non-crystalline SiO₂ with 4.1 surface OH groups per square nanometer, NH3 adsorbed on a full inhibitor layer of bis(dimethylamino)dimethylsilane (bound by SiMe2(NMe2)2 + H* → SiC4H12N* + C2H7N; 2.1 per nm²), surface cell area 1.45 nm² / r²SCAN+rVV10 (remark: this method missed its lab check on layers' densities and losses; one patch of a glass that a learned potential made; the slab has a lower form) / molecular E_ads, negative for exothermic adsorption: -0.40 eV
bare W(110) slab, Mo(C6H6)2 adsorbed on a full inhibitor layer of acetic acid (bound by AcOH → C2H3O2* + ½ H2; 7.4 per nm²), less one molecule per cell,, surface cell area 1.48 nm² / optB88-vdW//r²SCAN+rVV10 (remark: not checked against measurements; a structure isn't fully relaxed) / molecular E_ads, negative for exothermic adsorption: -0.47 eV
bare Ru(0001) slab, tricarbonyl(trimethylenemethane)ruthenium adsorbed on a full inhibitor layer of 1,2,4-triazole (bound by triazole → C2H3N3*; 3.8 per nm²), surface cell area 1.57 nm² / rev-vdW-DF2//r²SCAN+rVV10 (remark: not checked against measurements; the adsorbed precursor has a lower state, perhaps behind a barrier) / molecular E_ads, negative for exothermic adsorption: -0.57 eV